DFT results

| compound | symmetry | system | functional | remark | result |
|---|---|---|---|---|---|
| a-SiO2 after densification | - | reaction Si-O + H2 → Si-H + H-O of one molecule with one Si-O bond, representative scissile bond of 1.62 Å, attacked Si center 4-fold coordinated by O, departing O 2-fold by Si with a bond angle of 137° | transition-state theory on r²SCAN+rVV10 | not checked against measurements; the glass is a bond-switching model; no tunnelling or back reaction | log10 of the attempt frequency in s⁻¹ at 25 °C, including the zero-point energy factor 12.2; log10 of the rate constant in s⁻¹ from the pre-reaction complex at 400 °C -5.5; reaction rate per bond at 400 °C in equilibrium with a gas reservoir at 1 bar (log10 of the value in s⁻¹) -14.5; log10 of the attempt frequency in s⁻¹ at 400 °C, including the zero-point energy factor 12.0; log10 of the rate constant in s⁻¹ from the pre-reaction complex at 900 °C 1.8; reaction rate per bond at 900 °C in equilibrium with a gas reservoir at 1 bar (log10 of the value in s⁻¹) -5.5 |
| adsorbate-free bixbyite In2O3(111) | - | etch step *InCl2 + HCl(g) → *InCl2-Cl + H (on 1 O) (HCl splitting its H-Cl bond; once the site has reacted with 2 HCl), in-plane cell area of 1.78 nm² | r²SCAN+rVV10 | the reference surface relaxed to a lower form | In-Cl distance at the transition state (a bond that the reaction forms) 3.53 Å; scissile Cl–H bond length in the transition structure 1.32 Å |
| SiClCH2CHCH2(ads) → SiCH2CHCH2(ads) + Cl(ads) on NiSi(010) (Ni/Si termination, b < a < c) | - | - | rev-vdW-DF2 | not checked against measurements | ΔE_rxn (species adsorbed separately) 0.08 eV |
| Co_i in amorphous GeS2 | - | charge state q = 0, lowest-energy site per supercell, averaged over supercells | HSE06 on r²SCAN geometries | not checked against measurements; a learned potential made the glass; the guest binds to a flaw of the glass in some cells | solution energy referenced to the isolated Co atom -4.26 eV |
| zinc-blende GaAs | F-43m | Ga on As's site next to S on As's site, charge +1, spin 1, about Cs symmetry, nucleus: S with 4 Ga at 2.44 to 2.50 Å, part of the defect, 4.03 Å from the atom with the most spin | HSE06 | the ground state is unsure; the isotropic part lacks core polarization | ³³S hfcc a_iso -0.85 MHz; dipolar part T of the ³³S hyperfine tensor (A∥ = A_iso + 2T) 0.20 MHz |
| reaction Ti(N(CH3)2)2Cl* → Ti(N(CH3)2)Cl* + N(CH3)2* on Si/Ti-terminated Ti5Si3(0001) | - | - | rev-vdW-DF2 | the program warned about an electronic state | titanium-nitrogen distance in the activated complex (bond being broken) 3.46 Å; magnitude of the imaginary vibrational wavenumber at the saddle point, slab kept rigid 28 cm^-1; q_ads(TS), net Bader charge -0.54 e; change in forward activation energy on including zero-point energy -0.04 eV |
| sodium solute at the Σ9 (114)[1-10] coincidence-site-lattice symmetric tilt boundary in bcc molybdenum | - | replacing Mo at the most open boundary site, coverage of one solute atom per 0.84 nm² | r2SCAN | this method missed its lab check | dopant or impurity segregation energy, bulk Mo substitutional site as zero (negative if trapped) -1.75 eV |
| CH3CH2OH(a) → CH2CH2OH(a) + H(a) on Ru(0001) precovered with 1.3 hexafluoroacetylacetonato ligands/nm² | - | 1.59 nm² cell, hfac: hexafluoroacetylacetonate | r²SCAN+rVV10//rev-vdW-DF2 | the same calculation in rev-vdW-DF2 missed its lab check on clean surfaces' barriers | activation energy from the adsorbed reactant 0.76 eV; E_a,rev (from separately adsorbed products) 1.01 eV |